Task: estimate the r2SCAN result for the (010) facet of AsSc₃Te (P2₁/m) (thickness t = 3.9 Å).
Answer: avg. NN distance r_NN 2.759 Å, film thickness measured between the outermost atomic centers 3.331 Å and minimum interatomic distance 2.614 Å